{"compound": "cubic Hf₂KLaO₆", "space_group": "#225", "method": "r2SCAN meta-GGA", "calculated minimum vertical band gap [eV]": 3.172}
{"compound": "monoclinic As₂Ga₇P₄Sb", "space_group": "#8", "method": "GGA-PBE", "calculated minimum vertical band gap [eV]": 0.818}
{"compound": "AlIn3O6", "space_group": "R3", "method": "GGA-PBEsol", "calculated minimum vertical band gap [eV]": 1.636}
{"compound": "tetragonal Ba₃S₆Y₂", "space_group": "#139", "method": "HSE06 hybrid DFT", "calculated minimum vertical band gap [eV]": 2.498}
{"compound": "monoclinic AlAs₄Ga₄P", "space_group": "#8", "system": "+2.25% biaxial strain in the (001) plane, other dimensions held", "method": "GGA-PBE", "calculated minimum vertical band gap [eV]": 0.756}
{"compound": "trigonal GeHfO₆Zr", "space_group": "#156", "method": "HSE06 hybrid DFT", "calculated minimum vertical band gap [eV]": 3.639}
{"compound": "Ge3Si3N8", "space_group": "P31c", "system": "+3% biaxial strain in the (0001) plane, other dimensions held", "method": "PBE0@PBE", "calculated minimum vertical band gap [eV]": 5.113}
{"compound": "tetragonal LuNbO₄", "space_group": "#115", "method": "HSE06 hybrid DFT", "calculated minimum vertical band gap [eV]": 3.409}
{"compound": "orthorhombic Al₄As₃P", "space_group": "#38", "method": "GGA-PBE", "calculated minimum vertical band gap [eV]": 1.444}
{"compound": "2H-MoS2", "space_group": "P63/mmc", "system": "at 1 GPa", "method": "B3PW91", "calculated minimum vertical band gap [eV]": 2.761}
{"compound": "LaBiGa2O6", "space_group": "I-42m", "method": "RPBE", "calculated minimum vertical band gap [eV]": 2.597}
{"compound": "tetragonal perovskite BaO₃Ti", "system": "-2% uniaxial strain along [100]", "lab value": "unstrained BaO3Ti (tetragonal, P4mm): smallest direct gap 3.13 eV (single crystal, 298 K, from k^2 extrapolation, optical absorption edge)", "method": "HSE06 hybrid DFT", "calculated minimum vertical band gap [eV]": 3.855}
{"compound": "trigonal MoSSeTe₂W", "space_group": "#156", "system": "+0.5% biaxial strain in the (0001) plane", "method": "HSE06 hybrid DFT", "calculated minimum vertical band gap [eV]": 1.181}
{"compound": "rhombohedral NaAsF6", "space_group": "R-3", "method": "r2SCAN meta-GGA", "calculated minimum vertical band gap [eV]": 6.050}
{"compound": "trigonal Ge₂MgO₅Zr", "space_group": "#156", "method": "PBE0@PBE", "calculated minimum vertical band gap [eV]": 3.330}
{"compound": "tetragonal Cl₆Cs₂PbSn", "space_group": "#123", "system": "-2% biaxial strain in the (001) plane", "method": "HSE06 hybrid DFT", "calculated minimum vertical band gap [eV]": 1.440}